Computed values

GdVO4, (100) film, about 7 Å thick, with S for the outermost O by DFT (PBEsol) → mean NN distance 1.877 Å, thickness excluding van der Waals radii 7.233 Å, substituent–host nearest-neighbor distance in the film 2.097 Å
arsenopyrite-type IrN$_{2}$, (001) surface plane, 6.9 Å film by DFT (PBEsol) → computed band-gap energy 0.00 eV
MgInSiN$_{3}$ (space group Cc, monoclinic) by DFT (PBEsol) → avg. distance from Mg to its 4 NNs 2.095 Å
Cd2SnPbP4 (space group I-4) by optB88-vdW → aggregate shear-wave velocity V$_{S}$ 2.154 km s⁻¹, elastic-constant Debye temperature T$_{D}$ 237.2 K
Ta2MoN3 (space group P-6m2), P substituting for N (next to 6 Ta), 1 in 12 by mBEEF → near-Fermi-level density of states (DOS, window half-width ≈ 0.4 eV) 0.316 states/eV per atom
LiH$_{3}$O$_{2}$ (space group C2/m, monoclinic) by PBEsol+D3 → computed band-gap energy 4.94 eV
MgRhPdZn (space group F-43m, cubic), (110) surface plane, 4.3 Å film by r2SCAN+SOC → near-Fermi-level density of states (DOS, window half-width ≈ 0.2 eV) 0.515 states/eV per atom
W2Si (space group I4/mcm), Sn substituting for Si, 1 in 8 by rSCAN → near-Fermi-level density of states (DOS, window half-width ≈ 0.4 eV) 0.554 states/eV per atom